Calculated properties

- YSeI in Pmmn, -3% biaxial strain in the (001) plane: HSE06+D3 calculated smallest direct gap 2.937 eV, energy relative to the unstrained cell 16.61 meV/atom, mean in-plane stress, positive in tension -2.475 GPa
- AuAlTe2 in I-42d, #122: DD-r²SCANH calculated smallest direct gap 1.202 eV
- Rb2NaInI4 in P2/m, #10, +1.5% biaxial (100) strain at constant perpendicular cell length: hybrid DFT (HSE06) calculated smallest direct gap 3.640 eV
- Li2GeF6 in P-31m: mBEEF calculated smallest direct gap 7.306 eV
- B5Bi2As2Sb in R3m, #160, (0001) in-plane biaxial strain of +2%: mTASK calculated smallest direct gap 0.339 eV
- normal spinel magnesium aluminate, (111) in-plane biaxial strain of -2.4%: hybrid DFT (HSE06) calculated smallest direct gap 7.462 eV
- TiGeSi2O8 in Immm, +1.6% biaxial strain in the (001) plane, other dimensions held: DSH calculated smallest direct gap 4.902 eV
- ZnGaAlS2O2 in C2, -1% biaxial strain in the (001) plane: hybrid DFT (HSE06) calculated smallest direct gap 2.800 eV, energy relative to the unstrained cell 1.794 meV/atom, mean in-plane stress, positive in tension -1.757 GPa
- AlBiSe in P2_1/m, #11, +2.4% uniaxial strain parallel to [010]: HSE06+D3(BJ) calculated smallest direct gap 1.086 eV, energy relative to the unstrained cell 3.219 meV/atom, uniaxial stress, positive in tension 1.540 GPa
- LiAgO2 in C2/m: DFT-PBEsol calculated smallest direct gap 0.904 eV
- 2H delafossite YCuO2, -1.6% uniaxial strain parallel to [0001]: hybrid DFT (HSE06) calculated smallest direct gap 4.016 eV, energy relative to the unstrained cell 2.794 meV/atom, uniaxial stress, positive in tension -3.618 GPa
- CaBi2S3O in Cm, #8: DD-RSH-CAM calculated smallest direct gap 2.304 eV
- CaIn2P2 in R-3m, #166, lattice fixed to that of BaIn2P2: DFT (r2SCAN) calculated smallest direct gap 0.359 eV
- YK2BiSeS3 in Pm, #6, lattice fixed to that of YTl2BiSeS3: M11 calculated smallest direct gap 7.311 eV
- vacancy-ordered double perovskite cesium hafnium bromide, relaxed from Fm-3m: r²SCANh calculated smallest direct gap 4.379 eV
- rocksaline MgMoN2, -1% uniaxial strain parallel to [0001]: DD-r²SCANH calculated smallest direct gap 2.200 eV
- InAl2As2Sb in Pm, #6: DFT (r2SCAN) calculated smallest direct gap 0.640 eV
- KCuO in I4/mmm, #139, (001) in-plane biaxial strain of -3%: DD-r²SCANH calculated smallest direct gap 4.050 eV
- LiAgIn2S4 in I-4, #82: hybrid DFT (HSE06) calculated smallest direct gap 2.373 eV
- Mg2CdZnO4 in P-4m2, #115, +3% biaxial (001) strain at constant perpendicular cell length: PBEsol+D3(BJ) calculated smallest direct gap 1.218 eV
- Sc3BiSeTe5 in Cm, #8, +2% biaxial (100) strain at constant perpendicular cell length: hybrid DFT (HSE06) calculated smallest direct gap 1.435 eV
- HfO2 in P42/nmc: hybrid DFT (HSE06) calculated smallest direct gap 6.495 eV [experimental value: HfO2 (phase not stated): smallest direct gap 5.9 eV]
- BaCaBiTaO6 in Cm, on the lattice of BaSrBiTaO6: DFT (r2SCAN) calculated smallest direct gap 3.389 eV
- 4H-silicon carbide, (11-20) in-plane biaxial strain of -1%: GFN1-xTB (tight binding) calculated smallest direct gap 3.122 eV [experimental value: unstrained SiC (3C, F-43m): smallest direct gap 6.0 eV (298 K)]